Calculations on MgBe4S5 in I-4 (temperature: 300) with Boltzmann equation in r²SCAN+rVV10 yield an average κ_L at room temperature (BTE, r2SCAN) of 34.74 W/(m·K), a lattice thermal conductivity along the least conductive direction at room temperature (dispersion-corrected r2SCAN) of 33.9 W/(m·K), a max-to-min anisotropy ratio of the phonon thermal conductivity at room temperature from r²SCAN BTE calculations of 1.04, a r2SCAN Boltzmann-equation mean phonon linewidth relative to frequency at room temperature of 0.52 % and a relative coherence contribution to the lattice thermal conductivity at room temperature (BTE, r2SCAN) of 0.58 %. With Boltzmann equation in r²SCAN, we obtain for Mg4HgCd4S9 in P3m1 (temperature: 300) an average κ_L at room temperature (BTE, r2SCAN) of 4.44 W/(m·K), a minimum over directions of the r2SCAN lattice thermal conductivity (LTC) at room temperature of 1.11 W/(m·K), a maximum-to-minimum directional phonon thermal conductivity ratio at room temperature from the r²SCAN functional of 5.5, an average frequency-normalised phonon broadening at room temperature at the r2SCAN level of 2.1 % and a relative coherence contribution to the lattice thermal conductivity at room temperature (BTE, r2SCAN) of 4.49 %. Calculations on hexagonal Li2O2 (temperature: 300, grain: 20) with Boltzmann equation in r²SCAN yield an average κ_L at room temperature (BTE, r2SCAN) of 6.78 W/(m·K), a 300 K lattice thermal conductivity (LTC) in the lowest-κ direction from r2SCAN Boltzmann transport calculations of 5.67 W/(m·K), a max-to-min anisotropy ratio of the phonon thermal conductivity at room temperature from r²SCAN BTE calculations of 1.30, a r2SCAN Boltzmann-equation mean phonon linewidth relative to frequency at room temperature of 3.96 %, a relative coherence contribution to the lattice thermal conductivity at room temperature (BTE, r2SCAN) of 7.92 % and a direction-averaged κ_L (r2SCAN, 300 K, 20 nm grains) of 5 W/(m·K). Calculations on RbKGa2O4 in Pbca (temperature: 300) with Boltzmann equation in r²SCAN+rVV10 yield an average κ_L at room temperature (BTE, r2SCAN) of 1.09 W/(m·K), a mode-averaged phonon linewidth normalized by frequency at room temperature in r2SCAN with van der Waals corrections of 6.8 % and a wave-like tunneling fraction of the lattice thermal conductivity at room temperature from r2SCAN with van der Waals corrections of 59 %. With Boltzmann equation in r²SCAN, we obtain for beta-NaGaO2 (temperature: 300) an average κ_L at room temperature (BTE, r2SCAN) of 9.26 W/(m·K), a 300 K lattice thermal conductivity (LTC) in the lowest-κ direction from r2SCAN Boltzmann transport calculations of 7.84 W/(m·K), a max-to-min anisotropy ratio of the phonon thermal conductivity at room temperature from r²SCAN BTE calculations of 1.33, a r2SCAN Boltzmann-equation mean phonon linewidth relative to frequency at room temperature of 1.80 % and a relative coherence contribution to the lattice thermal conductivity at room temperature (BTE, r2SCAN) of 4.49 %. Calculations on Sc4Zr3O12 in R3 (temperature: 300) with Boltzmann equation in r²SCAN yield an average κ_L at room temperature (BTE, r2SCAN) of 3.64 W/(m·K), a minimum over directions of the r2SCAN lattice thermal conductivity (LTC) at room temperature of 3.30 W/(m·K), a max-to-min anisotropy ratio of the phonon thermal conductivity at room temperature from r²SCAN BTE calculations of 1.28, a r2SCAN Boltzmann-equation mean phonon linewidth relative to frequency at room temperature of 3.27 % and a relative coherence contribution to the lattice thermal conductivity at room temperature (BTE, r2SCAN) of 22.08 %. Calculations on AlSi2C4P in I-42m (temperature: 300, grain: 20) with Boltzmann equation in r²SCAN yield an average κ_L at room temperature (BTE, r2SCAN) of 293.12 W/(m·K), a 300 K lattice thermal conductivity (LTC) in the lowest-κ direction from r2SCAN Boltzmann transport calculations of 281.14 W/(m·K), a max-to-min anisotropy ratio of the phonon thermal conductivity at room temperature from r²SCAN BTE calculations of 1.06, a r2SCAN Boltzmann-equation mean phonon linewidth relative to frequency at room temperature of 0.15 %, a relative coherence contribution to the lattice thermal conductivity at room temperature (BTE, r2SCAN) of 0.06 % and a direction-averaged κ_L (r2SCAN, 300 K, 20 nm grains) of 25.4 W/(m·K). With Boltzmann equation in r²SCAN, we obtain for Be2GeO4 in I-42d (temperature: 300) an average κ_L at room temperature (BTE, r2SCAN) of 50.60 W/(m·K), a 300 K lattice thermal conductivity (LTC) in the lowest-κ direction from r2SCAN Boltzmann transport calculations of 49.74 W/(m·K), a max-to-min anisotropy ratio of the phonon thermal conductivity at room temperature from r²SCAN BTE calculations of 1.03, a r2SCAN Boltzmann-equation mean phonon linewidth relative to frequency at room temperature of 0.39 % and a relative coherence contribution to the lattice thermal conductivity at room temperature (BTE, r2SCAN) of 0.88 %. With Boltzmann equation in r²SCAN, we obtain for KLa2Ga3GeAs4O2 in P2_1/m (temperature: 300) an average κ_L at room temperature (BTE, r2SCAN) of 5.33 W/(m·K), a minimum over directions of the r2SCAN lattice thermal conductivity (LTC) at room temperature of 2.43 W/(m·K), a maximum-to-minimum directional phonon thermal conductivity ratio at room temperature from the r²SCAN functional of 3, an average frequency-normalised phonon broadening at room temperature at the r2SCAN level of 1.2 % and a relative coherence contribution to the lattice thermal conductivity at room temperature (BTE, r2SCAN) of 5.28 %. With Boltzmann equation in r²SCAN, we obtain for YVO4 in I4_1/amd (temperature: 300) an average κ_L at room temperature (BTE, r2SCAN) of 9.22 W/(m·K), a 300 K lattice thermal conductivity (LTC) in the lowest-κ direction from r2SCAN Boltzmann transport calculations of 8.14 W/(m·K), a max-to-min anisotropy ratio of the phonon thermal conductivity at room temperature from r²SCAN BTE calculations of 1.40, a r2SCAN Boltzmann-equation mean phonon linewidth relative to frequency at room temperature of 1.90 % and a relative coherence contribution to the lattice thermal conductivity at room temperature (BTE, r2SCAN) of 5.00 %. As measured, it has a thermal conductivity of 9.5 W/(m K) (single crystal, along c, undoped, approximate literature average). Calculations on Tl2Ga3Al3Te10 in R32 (temperature: 300) with Boltzmann equation in r²SCAN yield an average κ_L at room temperature (BTE, r2SCAN) of 0.46 W/(m·K), a 300 K lattice thermal conductivity (LTC) in the lowest-κ direction from r2SCAN Boltzmann transport calculations of 0.38 W/(m·K), a max-to-min anisotropy ratio of the phonon thermal conductivity at room temperature from r²SCAN BTE calculations of 1.62, an average frequency-normalised phonon broadening at room temperature at the r2SCAN level of 2.1 % and a relative coherence contribution to the lattice thermal conductivity at room temperature (r2SCAN) of 24 %. With Boltzmann equation in r²SCAN, we obtain for ScSbO4 in Cmmm (temperature: 300) an average κ_L at room temperature (BTE, r2SCAN) of 34.43 W/(m·K), a 300 K lattice thermal conductivity (LTC) in the lowest-κ direction from r2SCAN Boltzmann transport calculations of 20.12 W/(m·K), a max-to-min anisotropy ratio of the phonon thermal conductivity at room temperature from r²SCAN BTE calculations of 2.61, a r2SCAN Boltzmann-equation mean phonon linewidth relative to frequency at room temperature of 0.94 % and a relative coherence contribution to the lattice thermal conductivity at room temperature (BTE, r2SCAN) of 0.77 %.